We ran r²SCAN+rVV10 with HSE06 band edges on Ni at the Ge position in gamma-Sr2GeSe4 (under the most favorable growth conditions for the defect) and found that its formation energy in the +2 charge state with the Fermi level at the valence band maximum is 1.34 eV, its formation energy in the +1 charge state with the Fermi level at the valence band maximum is 1.59 eV, its formation energy in the 0 charge state with the Fermi level at the valence band maximum is 2.18 eV, its formation energy in the -1 charge state with the Fermi level at the valence band maximum is 3.14 eV, its formation energy in the -2 charge state with the Fermi level at the valence band maximum is 5.01 eV and its formation energy in the -3 charge state with the Fermi level at the valence band maximum is 8.08 eV.

We ran r²SCAN with HSE06 band edges on a Ga vacancy defect in BaGa(BO3)F2 [P6_3/m, No. 176] (under the most favorable growth conditions for the defect) and found that its formation energy in the +3 charge state with the Fermi level at the valence band maximum is 4.18 eV, its formation energy in the +2 charge state with the Fermi level at the valence band maximum is 4.19 eV, its formation energy in the +1 charge state with the Fermi level at the valence band maximum is 5.15 eV, its formation energy in the 0 charge state with the Fermi level at the valence band maximum is 6.12 eV, its formation energy in the -1 charge state with the Fermi level at the valence band maximum is 8.22 eV and its formation energy in the -2 charge state with the Fermi level at the valence band maximum is 10.74 eV.

We ran r²SCAN+rVV10 with HSE06 band edges on Se at the I position in PtI3 [C2/c, No. 15] (8f (0.14, 0.1, 0.12), at equilibrium with the competing phases the host would decompose into) and found that its formation energy in the +1 charge state with the Fermi level at the valence band maximum is 1.43 eV, its formation energy in the 0 charge state with the Fermi level at the valence band maximum is 0.78 eV and its formation energy in the -1 charge state with the Fermi level at the valence band maximum is 1.50 eV.

We ran r²SCAN with HSE06 band edges on Sb vacancy in MgTa2Ir3Sb3 [Cc] (site 4a at 0.24 0.08 0.76, in the growth that favours it most) (remark: further charges may be stable) and found that its formation energy in the +1 charge state with the Fermi level at the valence band maximum is 4.23 eV, its formation energy in the 0 charge state with the Fermi level at the valence band maximum is 4.43 eV, its formation energy in the -1 charge state with the Fermi level at the valence band maximum is 4.82 eV, its formation energy in the -2 charge state with the Fermi level at the valence band maximum is 5.79 eV and its formation energy in the -3 charge state with the Fermi level at the valence band maximum is 6.93 eV.

When a Sb vacancy defect in ScSb3Te6 [R-3m, No. 166] (under the most favorable growth conditions for the defect) is calculated with r²SCAN+rVV10 with HSE06 band edges, the formation energy in the +3 charge state with the Fermi level at the valence band maximum is 0.65 eV, the formation energy in the +2 charge state with the Fermi level at the valence band maximum is 0.76 eV, the formation energy in the +1 charge state with the Fermi level at the valence band maximum is 0.63 eV, the formation energy in the 0 charge state with the Fermi level at the valence band maximum is 1.54 eV, the formation energy in the -1 charge state with the Fermi level at the valence band maximum is 1.76 eV and the formation energy in the -3 charge state with the Fermi level at the valence band maximum is 2.07 eV.

When interstitial H in Ca2SnO4 [Pbam] (in the growth that favours it most) is calculated with r²SCAN with HSE06 band edges, the formation energy in the +1 charge state with the Fermi level at the valence band maximum is -1.69 eV and the formation energy in the -1 charge state with the Fermi level at the valence band maximum is 5.53 eV.

We ran r²SCAN with HSE06 band edges on O at the As position in SrZn2As2 [P-3m1, No. 164] (under the most favorable growth conditions for the defect) and found that its formation energy in the +1 charge state with the Fermi level at the valence band maximum is 1.25 eV, its formation energy in the 0 charge state with the Fermi level at the valence band maximum is 2.20 eV, its formation energy in the -1 charge state with the Fermi level at the valence band maximum is 2.23 eV, its formation energy in the -2 charge state with the Fermi level at the valence band maximum is 3.20 eV and its formation energy in the -3 charge state with the Fermi level at the valence band maximum is 4.38 eV.

We ran r²SCAN with HSE06 band edges on H at an interstitial site in HoAl3(BO3)4 [R32, No. 155] (under the most favorable growth conditions for the defect) (remark: further charges may be stable) and found that its formation energy in the +1 charge state with the Fermi level at the valence band maximum is -1.86 eV and its formation energy in the -1 charge state with the Fermi level at the valence band maximum is 7.27 eV.